DFT results

- aluminium nitride (AlN), silicon at the aluminum position next to titanium at the aluminum position, charge 0, spin 1, about C1 symmetry, nucleus: Al with 4 N at 1.83 to 1.90 Å, 3.16 Å from the atom with the most spin: r²SCAN on HSE06 geometries (remark: the isotropic part lacks core polarization) ²⁷Al isotropic hyperfine coupling constant 13.6 MHz, ²⁷Al dipolar hyperfine coupling b (A<sub>∥</sub> = a<sub>iso</sub> + 2b) 0.85 MHz